Simulation summary

Task: estimate the rev-vdW-DF2 result for HCOOH* → HCOO* + H* on Mo(110) precovered with 2.9 (CH3)3CN/nm² (slab cell with a surface area of 1.75 nm²) (remark: this method missed its lab check on clean surfaces' barriers; any barrier to entering the layer is left out).
Answer: TS energy vs. gas-phase reactant -0.88 eV

Q: What does r2SCAN+rVV10//rev-vdW-DF2 give for HCOOH* → CHOH* + O* on Ru(10-15) with 2.4 nm⁻² of preadsorbed N,N'-dimethylacetamidinate (1.69 nm² cell, Me-amd: N,N'-dimethylacetamidinate) (remark: the same calculation in rev-vdW-DF2 missed its lab check on clean surfaces' barriers; any barrier to entering the layer is left out)?
A: The TS energy vs. gas-phase reactant is -0.39 eV.

Q: What does optB88-vdW//rev-vdW-DF2 give for the reaction Ir(CH2CHCH2)(CO)3* → Ir(CH2CCH2)(CO)3* + H* on Ir(211) precovered with 7.7 O per nm² (1.82 nm² cell) (remark: the same calculation in rev-vdW-DF2 missed its lab check on clean surfaces' barriers; the barrier may be too high, as the path starts above the reactants' lowest state)?
A: The TS energy vs. gas-phase reactant is -1.29 eV and the ΔEa,app (covered − clean), with gas-phase reference states is 2.49 eV.